Simulation summary

We ran r2SCAN+rVV10 on Sr2GeSiAs4 [I-4] and found that its mass per unit volume is 4.66 g/cm³, its energy relative to the most stable decomposition products is 50 meV atom⁻¹ and its cohesive energy (E_coh) is 3.84 eV/atom.